DFT results

## tetragonal BeCuAgGeS₄ (space group I4̄, No. 82)
CAM-B3LYP+SOC results
theoretical lowest direct bandgap: 4.550 eV

## Ba3Ti2O7 (space group Fmm2), -2.25% uniaxial strain along [010]
PBEsol+U results
theoretical lowest direct bandgap: 3.111 eV

## Sr2Ca2P2S (space group I4/mmm)
r2SCAN results
theoretical lowest direct bandgap: 1.476 eV

## cubic Al₄As₃Bi (space group P4̄3m, No. 215)
QSGW results
theoretical lowest direct bandgap: 1.153 eV

## 3R-MoS2 (space group R3m), +3.6% shear strain between [1-100] and [0001]
HSE06+D3 results
theoretical lowest direct bandgap: 2.283 eV
E_strained − E_unstrained: 1.075 meV atom⁻¹
τ: 0.565 GPa

## tetragonal Na₂BaSrSb₂ (space group P4̄m2, No. 115), on the lattice of Na2BaSrAs2
HSE06 results
theoretical lowest direct bandgap: 1.921 eV

## orthorhombic Ca₂HgSSe₂ (space group Cmc2₁, No. 36)
r2SCAN results
theoretical lowest direct bandgap: 2.001 eV

## orthorhombic zinc metasilicate (space group Amm2, No. 38), on the lattice of ZnGeO3
GW (G0W0@r2SCAN) results
theoretical lowest direct bandgap: 5.489 eV